{"compound": "HfSe3", "space_group": "P21/m", "method": "HSE06 with spin-orbit coupling", "E_inv (HSE06, negative for inverted bands) [eV]": 1.10, "bandgap calculated using HSE06 with SOC [eV]": 0.49, "HSE06 topologically non-trivial gap [eV]": 0.00}